Computed values

hexagonal cadmium selenide, substitutional Mo on the Cd site / HSE06 hybrid DFT / emission FWHM at room temperature for hole capture in charge state +1: 0.37 eV
B-niobia (C2/c), substitutional Ga on the Nb site / DD-RSH-CAM / emission linewidth at room temperature for electron capture by the -1 charge state: 0.84 eV
zinc-blende aluminum arsenide, substitutional Fe on the Al site / HSE06 hybrid DFT (remark: this method missed its lab check on levels) / emission linewidth at room temperature for electron capture by the 0 charge state: 0.21 eV
monoclinic Al7N8Sc (Cm), Na in an interstitial position, an ordered alloy / DD-RSH-CAM (remark: a lower state may be missing; the carriers may be the host's own; this method missed its lab check on levels) / emission FWHM at room temperature for hole capture in charge state 0: 0.72 eV
diamond cubic Si (Fd-3m), Cu on Si's site / DD-RSH-CAM (remark: this method missed its lab check on levels) / emission FWHM at room temperature for hole capture in charge state -1: 0.24 eV
2H-WS2 (P63/mmc), interstitial C / DD-RSH-CAM (remark: a lower state may be missing; this method missed its lab check on levels) / emission linewidth at room temperature for electron capture by the 0 charge state: 0.39 eV
cristobalite-like germanium diselenide (I-42d), substitutional Ta on the Ge site / HSE06 hybrid DFT (remark: this method missed its lab check on levels) / emission linewidth at room temperature for electron capture by the +1 charge state: 0.23 eV
YAG (Y3Al5O12) (Ia-3d), Ru on Y's site / DD-RSH-CAM / emission FWHM at room temperature for hole capture in charge state -1: 0.80 eV
CuAu-ordered GaAlAs2 (P-4m2), interstitial Mo, an ordered alloy / DD-RSH-CAM (remark: a lower state may be missing; this method missed its lab check on levels) / emission linewidth at room temperature for electron capture by the +1 charge state: 0.22 eV
zinc-blende ZnSe (F-43m), substitutional Hf on the Zn site / HSE06 hybrid DFT / emission FWHM at room temperature for hole capture in charge state +1: 0.31 eV
wurtzite AlN (P63mc), Bi on Al's site / DD-RSH-CAM / emission FWHM at room temperature for hole capture in charge state 0: 0.57 eV
sinoite (disilicon dinitride oxide), substitutional Al on the Si site / DD-RSH-CAM (remark: a lower state may be missing; this method missed its lab check on levels) / emission linewidth at room temperature for electron capture by the 0 charge state: 0.85 eV